First-principles data

Sr2LuBiO6 (space group Fm-3m, No. 225)
functional: DFT (PBEsol)
⟨ε∞⟩: 4.785
static refractive index n(0) averaged over directions: 2.188
double refraction (ne − no): 0.000

Li2TeI6 (space group P-31m, No. 162)
functional: MACE-MPA-0+D3(BJ) (machine-learned potential)
formation energy per atom: -1.0 eV/atom

MgAgCl3 (space group P-31m, No. 162), (11-20) plane strained biaxially by +2.4%, remaining dimensions unchanged
functional: r2SCAN meta-GGA
lowest zone-centre optic mode frequency (negative when imaginary): 28.25 cm-1
⟨ε∞⟩: 3.105
static refractive index n(0) averaged over directions: 1.762

LaYGa2Al2 (space group P-3m1)
functional: DFT (PBEsol)
lowest zone-centre optic mode frequency (negative when imaginary): 47.63 cm-1
phonon contribution to the basal-plane electrical resistivity at 300 K: 31.48 μΩ cm
c-axis electron-phonon resistivity at 300 K: 88.89 μΩ cm
electron-phonon coupling constant λ: 0.514
mean free path of electrons at 300 K: 4.536 nm

Y2Sc2O (space group P4/mmm, No. 123)
functional: DFT (PBEsol)
ρ0λ within the basal plane: 13.27 10⁻¹⁶ Ω m²
(ρλ)_c: 11.19 10⁻¹⁶ Ω m²
VRH Poisson's ratio: 0.240
polycrystalline longitudinal elastic wave velocity vl: 5.491 km/s
S-wave velocity of the polycrystalline material: 3.211 km/s
θD from the mean sound velocity: 385.2 K

CdLa3O (space group Pm-3m, No. 221)
functional: HSE06 hybrid DFT
isotropic shear modulus μ (Hill approximation): 36.10 GPa
isotropic Young's modulus in the Voigt–Reuss–Hill (VRH) scheme: 90.87 GPa
elastic modulus C11: 114.1 GPa
elastic modulus C12: 37.11 GPa
elastic modulus C44: 34.57 GPa
VRH Poisson's ratio: 0.259

PtAuIn (space group Imma, No. 74)
functional: HSE06 hybrid DFT
volume: 21 Å³/atom

Zr6BSi2 (space group P-62m, No. 189)
functional: r2SCAN meta-GGA
density of states N(E) averaged over approximately EF ± 0.2 eV: 0.751 states/eV per atom